DFT results

formula; space group; case; theory; remark; ΔE_sub [eV]
hexagonal cadmium(II) selenide; -; arsenic atom occupying a selenium lattice site, 1/18 substitution; optB88-vdW; doubtful: it includes the strain energy of another functional's geometry; 2.07
manganese aluminium boride MAB phase; -; carbon atom occupying a boron lattice site, 1/10 substitution; DFT (PBE); -; 1.92
Zr3HfO8; Pmm2, no. 25; niobium atom occupying a zirconium lattice site (site 2 of 2), 1/6 substitution; DFT (PBEsol); -; 3.34
SiGe7; Amm2, no. 38; aluminum atom occupying a germanium lattice site (site 2 of 5), 1/28 substitution; PET-MAD-S 1.6 (machine-learned potential); -; -0.05
SiSn; R-3m, no. 166; aluminum atom occupying a silicon lattice site, 1/14 substitution; PET-OMat-S (machine-learned potential); -; 0.14
SbI3Cl8; P-1, no. 2; oxygen atom occupying a chlorine lattice site (site 2 of 4), 1/24 substitution; PBE+D3(BJ); -; 0.97
Ga2In4PAs5; P3m1, no. 156; sulfur atom occupying an arsenic lattice site (site 2 of 5), 1/15 substitution; DFT (PBE); doubtful: it includes the strain energy of another functional's geometry; -0.32
GaIn2Sb3; P3m1, no. 156; cadmium atom occupying an indium lattice site (site 2 of 2), 1/8 substitution; DFT-LDA; doubtful: it includes the strain energy of another functional's geometry; 0.55